First-principles data

* Hf$_{5}$ScSi$_{4}$ in Amm2, No. 38: DFT (r2SCAN) atomic volume 18.1 Å³/atom
* RuTaSb in F-43m, No. 216: DFT (r2SCAN) mass per unit volume 11.52 g/cm3, energy relative to the most stable decomposition products -131 meV per atom, cohesive energy 6.03 eV atom⁻¹
* Al$_{7}$Au$_{4}$Sc$_{3}$ in C2/m, No. 12: DFT (r2SCAN) shear modulus G 54 GPa, elastic modulus (E) 141 GPa
* ZnNa$_{4}$TeO$_{6}$ in C2, No. 5: hybrid DFT (HSE06) calculated lowest direct bandgap 4.11 eV
* Cd$_{2}$MgO$_{3}$ in Cmc2$_{1}$, No. 36, temperature: 300: Boltzmann equation in PET-MAD, on a structure that the potential relaxed and DFT didn't κ$_{C}$/(κ$_{P}$ + κ$_{C}$) at room temperature (phonon BTE, ML potential) 1.74 %, four-phonon scattering rate normalized to the total rate for heat-carrying phonons at room temperature (BTE with MLP force constants) 9.5 %, Λ$_{50}$ at room temperature (phonon BTE, MLIP) 51.4 nm, κ$_{L}$ along a at room temperature (MLIP, BTE) 5.83 W/m·K, BTE-calculated LTC along the b axis at room temperature using a machine-learning force field (MLFF) 7.22 W/m·K, κ$_{ph}$ ∥ c (300 K, BTE, ML potential) 10.68 W/m·K
* GaNbO4 in C2/m: DFT (r2SCAN) κ$_{L}$ along a at room temperature (BTE, r2SCAN) 7.65 W/m·K, lattice thermal conductivity along the b axis at room temperature (BTE, r2SCAN) 11.10 W/m·K, κ$_{L}$,c(300 K) from DFT (r2SCAN) + phonon BTE 8.71 W/m·K, Λ$_{50}$ at room temperature (phonon BTE, r2SCAN) 54.2 nm, isotopically pure average lattice thermal conductivity at room temperature (r2SCAN, BTE) 9.25 W/m·K, four-phonon contribution to the total scattering rate of heat-carrying phonons at room temperature (BTE, r2SCAN) 5.7 %
* Ra3Si6O9N4 in P3: DFT (r2SCAN) net spin moment 0.00 μ_B/atom
* ScEr$_{3}$S$_{6}$ in P2$_{1}$/m, No. 11: DD-RSH-CAM (remark: 4f levels left out) calculated E$_{g}$ 2.05 eV
* Y$_{3}$GeN$_{2}$ (10-11) surface in P6$_{3}$/mmc, No. 194: DFT (r2SCAN) specific surface energy 1.34 J m⁻²
* ordered CuGa$_{0.5}$Al$_{0.5}$Te$_{2}$ in I-4, No. 82, temperature: 300: DFT (r2SCAN) maximum directional lattice thermal conductivity at room temperature from the Boltzmann transport equation with r2SCAN 11.05 W/m·K, isotopically pure average lattice thermal conductivity at room temperature (r2SCAN, BTE) 11.21 W/m·K, four-phonon contribution to the total scattering rate of heat-carrying phonons at room temperature (BTE, r2SCAN) 15.0 %, Λ$_{50}$ at room temperature (phonon BTE, r2SCAN) 215.3 nm, κ$_{L}$ along a at room temperature (BTE, r2SCAN) 11.05 W/m·K, lattice thermal conductivity along the b axis at room temperature (BTE, r2SCAN) 11.05 W/m·K
* HgLa$_{3}$O in Imma, No. 74: Meep, on r2SCAN WGP ER (λ = 365 nm) 14.7 dB, wire grid polarizer transmission (365 nm) 60 %
* Ga$_{2}$Cd$_{4}$O$_{7}$ in P6$_{3}$/mmc, No. 194: DFT (r2SCAN) mass per unit volume 6.57 g/cm3, energy relative to the most stable decomposition products 177 meV per atom, cohesive energy 3.70 eV atom⁻¹
* FeNiAl5 in Cmcm: DFT (r2SCAN) mass per unit volume 4.34 g/cm3, energy relative to the most stable decomposition products 9 meV per atom, cohesive energy 4.25 eV atom⁻¹, DOS at E$_{F}$ 0.19 per eV per atom
* ZnY$_{2}$BaO$_{5}$ in Pnma, No. 62: r2SCAN+rVV10 shear modulus G 70 GPa, elastic modulus (E) 181 GPa
* Ba8Mn8O21 in Pm: r2SCAN+U lowest zone-center optical phonon frequency 59 cm^-1
* HgBeGe$_{2}$P$_{4}$ in I-4, No. 82: HSE06 with spin-orbit coupling where it matters, at 300 K m*$_{DOS}$,h (HSE06) 0.37 m_0
* HP-bismuth trioxide (11-21) surface: DFT (r2SCAN) specific surface energy 0.47 J m⁻²
* TiSc$_{3}$N$_{4}$ in R-3m, No. 166: DFT (r2SCAN) net spin moment 0.00 μ_B/atom
* mercuric molybdate (HgMoO$_{4}$) in C2/c, No. 15: DFT (r2SCAN) κ$_{L}$ along a at room temperature (BTE, r2SCAN) 4.48 W/m·K, lattice thermal conductivity along the b axis at room temperature (BTE, r2SCAN) 1.56 W/m·K, κ$_{L}$,c(300 K) from DFT (r2SCAN) + phonon BTE 3.56 W/m·K, Λ$_{50}$ at room temperature (phonon BTE, r2SCAN) 19.2 nm, isotopically pure average lattice thermal conductivity at room temperature (r2SCAN, BTE) 2.95 W/m·K, four-phonon contribution to the total scattering rate of heat-carrying phonons at room temperature (BTE, r2SCAN) 13.9 %
* TaTiC$_{2}$ in P4/mmm, No. 123: DFT (r2SCAN) imaginary part of the interband dielectric function averaged over 800–2500 nm 7.9, average C$_{abs}$/V of a small sphere in water (λ = 700–1350 nm) 11.8 μm² per μm³, average C$_{abs}$/V of a small sphere in water (λ = 400–700 nm) 12.5 μm² per μm³
* Sn$_{2}$InSb in I-42d, No. 122: r2SCAN+rVV10, with independent particles extinction coefficient k of the film at 193 nm 1.96, n (film, λ = 193 nm) 0.73, layer thickness d (OD = 3, λ = 193 nm) 59 nm
* AgRbO in I4/mmm, No. 139: DD-r2SCANH with spin-orbit coupling E$_{g}$^dir − E$_{g}$ (DD-r2SCANH) 0.00 eV
* Au$_{2}$Pd$_{2}$Ca$_{7}$ in Imm2, No. 44: DFT (r2SCAN) shear modulus G 16 GPa, elastic modulus (E) 43 GPa
* Ga$_{2}$SrSb$_{2}$ in P2/m, No. 10: DFT (r2SCAN) net spin moment 0.00 μ_B/atom